We ran rVV10 on Zr₆N₇Br (R3) (pair in the middle configuration) (remark: doubtful: it includes the strain energy of another functional's geometry) and found that its E_int of the pair (< 0 for attraction) is -3.743 eV.
We ran r2SCAN+rVV10 on Ti8FeCo7 (Cmmm) (middle pair) (remark: doubtful: it includes the strain energy of another functional's geometry) and found that its E_int of the pair (< 0 for attraction) is 0.009 eV.